Simulation summary

We ran r²SCAN on the (100) surface of Nb2CN (Imm2) (7.4 Å film) and found that its mean distance to the nearest neighbour is 2.134 Å, its distance between the film's outermost nuclei is 5.776 Å and its shortest distance between two atoms is 2.007 Å.